First-principles data

According to r2SCAN meta-GGA, MgBe₄S₅ (I4̄) has a mass per unit volume of 2.31 g/cm3, a formation energy with respect to competing phases of 49 meV atom⁻¹ and a cohesive energy of 4.43 eV/atom.
According to r2SCAN meta-GGA, TaPt₂Zn (I4/mmm) has a mass per unit volume of 17.25 g/cm3, a cohesive energy of 5.78 eV/atom and an electronic density of states at the Fermi level N(E_F) of 0.622 per eV per atom.
At the r2SCAN meta-GGA level, Sb2(AsO4)(PO4) (P21/m) shows a mass per unit volume of 4.50 g/cm3, a formation energy with respect to competing phases of 18 meV atom⁻¹ and a cohesive energy of 4.53 eV/atom.
At the r2SCAN meta-GGA level, rubidium hydrogen selenide (P2₁/m) shows a mass per unit volume of 3.12 g/cm3, a formation energy with respect to competing phases of -88 meV atom⁻¹ and a cohesive energy of 2.70 eV/atom.
According to DFT (PBEsol), Y₃CS₂ (P3̄m1) has a mass per unit volume of 4.99 g/cm3 and an electronic density of states at the Fermi level N(E_F) of 0.24 per eV per atom.
According to r2SCAN meta-GGA, Sr₅Si₃ (I4/mcm) has a mass per unit volume of 3.36 g/cm3, a formation energy with respect to competing phases of 2 meV atom⁻¹, a cohesive energy of 3.35 eV/atom and an electronic density of states at the Fermi level N(E_F) of 0.30 per eV per atom.
According to r2SCAN meta-GGA, Li₂SrAl (Fm3̄m) has a mass per unit volume of 2.24 g/cm3, a formation energy with respect to competing phases of 63 meV atom⁻¹, a cohesive energy of 2.20 eV/atom and an electronic density of states at the Fermi level N(E_F) of 0.89 per eV per atom.
At the r2SCAN+rVV10 level, SrGaSiH (P3m1) shows a mass per unit volume of 4.19 g/cm3, a formation energy with respect to competing phases of -21 meV atom⁻¹ and a cohesive energy of 3.56 eV/atom.
At the r2SCAN+rVV10 level, Ga2Se2S (Cc) shows a mass per unit volume of 4.62 g/cm3, a formation energy with respect to competing phases of 2 meV atom⁻¹ and a cohesive energy of 3.64 eV/atom.
At the r2SCAN+U level, Li₂CoGaO₄ (P6₃mc) shows a mass per unit volume of 4.91 g/cm3 and a formation energy with respect to competing phases of 59 meV atom⁻¹.
At the r2SCAN+rVV10 level, rocksalt rubidium bromide (Fm3̄m) shows a mass per unit volume of 3.42 g/cm3, a formation energy with respect to competing phases of -312 meV atom⁻¹ and a cohesive energy of 3.14 eV/atom. In the lab, RbBr (Fm-3m) shows a density of 3.35 g/cm³ (cubic, 298 K) and a cohesive energy of 3.12 eV per atom (NaCl structure).
At the r2SCAN+rVV10 level, Cs₂Cu₃Se₃ (Cm) shows a mass per unit volume of 5.01 g/cm3, a formation energy with respect to competing phases of 85 meV atom⁻¹, a cohesive energy of 3.40 eV/atom and an electronic density of states at the Fermi level N(E_F) of 0.27 per eV per atom.